Calculated properties

We ran r2SCAN+SOC on Nb3Zn2In [P4/mmm] and found that its DOS within ~0.2 eV of EF is 0.463 states/eV per atom.
We ran r²SCAN on Sc4BiSb3 [Cmmm] (remark: without LO-TO splitting) and found that its top zone-centre optical mode is 242 cm-1.